DFT results

## FeMn2Pd2Ni3 [P2/m]
MACE-MPA-0 (machine-learned potential) results
remark: not the ground state
Debye temperature Θ_D from the average sound velocity: 397.0 K

## orthorhombic ordered Pt₃Ge₁.₅Si₀.₅ [Amm2]
PBEsol results
Debye temperature Θ_D from the average sound velocity: 259.7 K